Q: What does r2SCAN give for tetragonal AgCu₂Pd in P4/mmm?
A: The C13 is 141.9 GPa, the C33 is 159.1 GPa, the C44 is 82.52 GPa, the Poisson's ratio (Voigt–Reuss–Hill average) is 0.364, the polycrystalline longitudinal elastic wave velocity vl is 4.527 km/s and the vt (polycrystal) is 2.091 km/s.

Task: estimate the PBEsol result for tetragonal CoIrMo₄Si₂ in P4̄m2.
Answer: C13 222.0 GPa, C33 338.9 GPa, C44 60.45 GPa, maximum site-projected spin moment 0.889 μ_B, Poisson's ratio (Voigt–Reuss–Hill average) 0.389 and polycrystalline longitudinal elastic wave velocity vl 5.741 km/s

Q: What does LDA give for tetragonal As₂Co₂Y in I4/mmm?
A: The C13 is 108.4 GPa, the C33 is 218.7 GPa, the C44 is 81.44 GPa, the maximum site-projected spin moment is 0.627 μ_B, the magnetocrystalline anisotropy energy (positive for an easy axis) is 0.074 meV/atom and the MAE density (easy axis if positive) is 0.802 MJ/m³.

Q: What does BEEF-vdW give for rhombohedral AsClSr₂ in R3̄m?
A: The C13 is 15.21 GPa, the C33 is 37.62 GPa, the C44 is 14.65 GPa, the Poisson's ratio (Voigt–Reuss–Hill average) is 0.245, the polycrystalline longitudinal elastic wave velocity vl is 3.689 km/s and the vt (polycrystal) is 2.143 km/s.

Task: estimate the PBEsol result for tetragonal CuO₈Zn₇ in P4/mmm.
Answer: C13 159.2 GPa, C33 248.4 GPa, C44 79.30 GPa, Poisson's ratio (Voigt–Reuss–Hill average) 0.349, polycrystalline longitudinal elastic wave velocity vl 6.251 km/s and vt (polycrystal) 3.012 km/s

Task: estimate the HSE06 result for MgLa2 in I4/mmm.
Answer: C13 21.39 GPa, C33 27.65 GPa, C44 26.73 GPa, Poisson's ratio (Voigt–Reuss–Hill average) 0.235, polycrystalline longitudinal elastic wave velocity vl 3.187 km/s and vt (polycrystal) 1.876 km/s

Task: estimate the optPBE-vdW result for rhombohedral I₂La₂Sn in R3̄m.
Answer: C13 10.57 GPa, C33 23.08 GPa, C44 8.37 GPa and Poisson's ratio (Voigt–Reuss–Hill average) 0.264

Q: What does LDA give for K2CaTa2O7 in I4/mmm?
A: The C13 is 51.46 GPa, the C33 is 167.1 GPa, the C44 is 34.58 GPa, the Poisson's ratio (Voigt–Reuss–Hill average) is 0.276, the polycrystalline longitudinal elastic wave velocity vl is 5.864 km/s and the vt (polycrystal) is 3.260 km/s.

Q: What does r2SCAN give for TiCuAl2 in P4/mmm (on the lattice of TiPtAl2)?
A: The C13 is 77.94 GPa, the C33 is 144.5 GPa, the C44 is 99.83 GPa, the Poisson's ratio (Voigt–Reuss–Hill average) is 0.233, the polycrystalline longitudinal elastic wave velocity vl is 6.525 km/s and the vt (polycrystal) is 3.851 km/s.

Task: estimate the PBEsol result for rhombohedral Al₂CSn in R3̄m.
Answer: C13 45.34 GPa, C33 201.7 GPa, C44 16.90 GPa and Poisson's ratio (Voigt–Reuss–Hill average) 0.313

Q: What does PBEsol give for tetragonal In₃Os in P4₂/mnm?
A: The C13 is 77.86 GPa, the C33 is 138.8 GPa, the C44 is 72.33 GPa, the Poisson's ratio (Voigt–Reuss–Hill average) is 0.265, the polycrystalline longitudinal elastic wave velocity vl is 4.317 km/s and the vt (polycrystal) is 2.441 km/s.

Task: estimate the PBEsol result for trigonal Co₈MoNb₂Ta in P3m1.
Answer: C13 173.2 GPa, C33 459.4 GPa, C44 82.09 GPa, maximum site-projected spin moment 0.449 μ_B, Poisson's ratio (Voigt–Reuss–Hill average) 0.311 and polycrystalline longitudinal elastic wave velocity vl 6.149 km/s

Q: What does r2SCAN give for Zr2Pd2InAs in I-42d?
A: The C13 is 103.8 GPa, the C33 is 179.7 GPa, the C44 is 62.15 GPa, the Poisson's ratio (Voigt–Reuss–Hill average) is 0.320, the polycrystalline longitudinal elastic wave velocity vl is 5.023 km/s and the vt (polycrystal) is 2.585 km/s.

Q: What does PBEsol give for tetragonal Mn₂Ni₃Pt₂Ru₃ in P4/mmm?
A: The C13 is 158.3 GPa, the C33 is 322.8 GPa, the C44 is 158.5 GPa, the maximum site-projected spin moment is 2.710 μ_B, the Poisson's ratio (Voigt–Reuss–Hill average) is 0.246 and the polycrystalline longitudinal elastic wave velocity vl is 5.165 km/s.

Task: estimate the PBEsol result for MgZnMo2N4 in P-3m1.
Answer: C13 96.15 GPa, C33 593.7 GPa, C44 62.25 GPa, Poisson's ratio (Voigt–Reuss–Hill average) 0.292, polycrystalline longitudinal elastic wave velocity vl 7.759 km/s and vt (polycrystal) 4.205 km/s

Task: estimate the r2SCAN result for rhombohedral CsSScSe in R3m.
Answer: C13 25.02 GPa, C33 99.67 GPa, C44 27.62 GPa, Poisson's ratio (Voigt–Reuss–Hill average) 0.245, polycrystalline longitudinal elastic wave velocity vl 4.410 km/s and vt (polycrystal) 2.563 km/s

Task: estimate the HSEsol result for tetragonal Ni₂TiZn in P4/mmm.
Answer: C13 157.7 GPa, C33 172.7 GPa, C44 75.78 GPa, Poisson's ratio (Voigt–Reuss–Hill average) 0.371, polycrystalline longitudinal elastic wave velocity vl 5.462 km/s and vt (polycrystal) 2.470 km/s

Q: What does PBEsol give for SrGa2 in P6/mmm?
A: The C13 is 20.95 GPa, the C33 is 67.91 GPa, the C44 is 28.95 GPa, the Poisson's ratio (Voigt–Reuss–Hill average) is 0.207, the polycrystalline longitudinal elastic wave velocity vl is 4.299 km/s and the vt (polycrystal) is 2.613 km/s.

Task: estimate the PBEsol result for Ca3SeTe2 in P-3m1 (on the lattice of Ca3STe2).
Answer: C13 37.07 GPa, C33 80.09 GPa, C44 41.32 GPa, Poisson's ratio (Voigt–Reuss–Hill average) 0.252, polycrystalline longitudinal elastic wave velocity vl 4.526 km/s and vt (polycrystal) 2.608 km/s

Q: What does r2SCAN give for tetragonal Fe₃Ni₄Si in I4/mmm?
A: The C13 is 166.2 GPa, the C33 is 299.9 GPa, the C44 is 105.7 GPa, the maximum site-projected spin moment is 3.006 μ_B, the Poisson's ratio (Voigt–Reuss–Hill average) is 0.308 and the polycrystalline longitudinal elastic wave velocity vl is 5.834 km/s.

Q: What does r2SCAN give for tetragonal Al₂IrMn₂PtRh₂ in P4̄m2?
A: The C13 is 151.8 GPa, the C33 is 319.6 GPa, the C44 is 124.9 GPa, the maximum site-projected spin moment is 3.911 μ_B, the Poisson's ratio (Voigt–Reuss–Hill average) is 0.282 and the polycrystalline longitudinal elastic wave velocity vl is 5.549 km/s.

Task: estimate the PBEsol result for tetragonal Ag₂AlCu in P4/mmm (same cell size and shape as Ni₂CuAl).
Answer: C13 438.6 GPa, C33 465.8 GPa, C44 211.3 GPa, Poisson's ratio (Voigt–Reuss–Hill average) 0.396, polycrystalline longitudinal elastic wave velocity vl 7.186 km/s and vt (polycrystal) 2.985 km/s

Q: What does PBEsol give for MgScAg2 in P4/mmm?
A: The C13 is 69.29 GPa, the C33 is 101.2 GPa, the C44 is 48.02 GPa, the Poisson's ratio (Voigt–Reuss–Hill average) is 0.327, the polycrystalline longitudinal elastic wave velocity vl is 4.325 km/s and the vt (polycrystal) is 2.192 km/s.

Q: What does r2SCAN give for tetragonal ordered SrSe₀.₈Te₀.₂ in I4/m?
A: The C13 is 14.31 GPa, the C33 is 97.32 GPa, the C44 is 21.14 GPa, the Poisson's ratio (Voigt–Reuss–Hill average) is 0.229, the polycrystalline longitudinal elastic wave velocity vl is 4.191 km/s and the vt (polycrystal) is 2.484 km/s.

Q: What does PBEsol give for trigonal Mg₅S₄Te₂Zn in P3m1?
A: The C13 is 37.02 GPa, the C33 is 77.50 GPa, the C44 is 9.88 GPa, the Poisson's ratio (Voigt–Reuss–Hill average) is 0.373, the polycrystalline longitudinal elastic wave velocity vl is 4.662 km/s and the vt (polycrystal) is 2.098 km/s.

Task: estimate the r2SCAN result for tetragonal Fe₂MnPdPt₂ in P4mm (same cell size and shape as MnFe₂PdNi₂).
Answer: C13 300.1 GPa, C33 456.4 GPa, C44 174.6 GPa, maximum site-projected spin moment 3.837 μ_B, Poisson's ratio (Voigt–Reuss–Hill average) 0.333 and polycrystalline longitudinal elastic wave velocity vl 5.913 km/s

Q: What does r2SCAN give for tetragonal Fe₂MnPt₉ in P4/mmm (remark: not the ground state)?
A: The C13 is 196.5 GPa, the C33 is 326.3 GPa, the C44 is 115.5 GPa, the maximum site-projected spin moment is 4.175 μ_B, the Poisson's ratio (Voigt–Reuss–Hill average) is 0.329 and the polycrystalline longitudinal elastic wave velocity vl is 4.498 km/s.

Task: estimate the r2SCAN result for Nb2WAl in P4/mmm.
Answer: C13 144.1 GPa, C33 273.4 GPa, C44 95.38 GPa, Poisson's ratio (Voigt–Reuss–Hill average) 0.315, polycrystalline longitudinal elastic wave velocity vl 5.527 km/s and vt (polycrystal) 2.870 km/s

Q: What does PBEsol+SOC give for tetragonal MgOs₂Ta in P4/mmm?
A: The C13 is 142.5 GPa, the C33 is 276.4 GPa, the C44 is 113.4 GPa, the Poisson's ratio (Voigt–Reuss–Hill average) is 0.280, the polycrystalline longitudinal elastic wave velocity vl is 4.721 km/s and the vt (polycrystal) is 2.611 km/s.

Task: estimate the r2SCAN result for tetragonal HfMn₂Zn₃ in P4/mmm (same cell size and shape as HfTi₂Zn₃).
Answer: C13 71.89 GPa, C33 91.33 GPa, C44 82.09 GPa, maximum site-projected spin moment 3.973 μ_B and Poisson's ratio (Voigt–Reuss–Hill average) 0.292

Task: estimate the PBEsol result for hexagonal Fe₆MnPt in P6̄m2 (remark: doubtful).
Answer: C13 93.48 GPa, C33 492.9 GPa, C44 145.6 GPa, maximum site-projected spin moment 2.045 μ_B, Poisson's ratio (Voigt–Reuss–Hill average) 0.223 and polycrystalline longitudinal elastic wave velocity vl 6.221 km/s

Task: estimate the PBEsol result for rhombohedral KS₂Y in R3̄m.
Answer: C13 25.57 GPa, C33 76.91 GPa, C44 28.52 GPa, Poisson's ratio (Voigt–Reuss–Hill average) 0.236, polycrystalline longitudinal elastic wave velocity vl 5.221 km/s and vt (polycrystal) 3.069 km/s